First-principles data

r2SCAN gives Pt3Au2 in P-3m1 a phonon-limited resistivity at 300 K of 11.3 μΩ cm.
MS2 gives ZnSc$_3$C in No. 221 a density of states within about 0.4 eV of the Fermi level of 0.872 states/eV per atom.